We ran rev-vdW-DF2 on SiF(ads) on Mo(321) (supercell area of 1.11 nm²) and found that its work function (11.7 per nm²) is 6.63 eV and its mean Bader charge per adsorbate (11.7 per nm²) is -0.14 e.
We ran RPBE//r2SCAN+rVV10 on H-adsorbed Ru(0001) (θ = 11.9 H/nm², initially adsorbate-free surface) (0.76 nm² supercell) (remark: r2SCAN+rVV10 missed its lab check on level shifts) and found that its work function is 4.87 eV and its change in work function from the unmodified surface is 0.07 eV.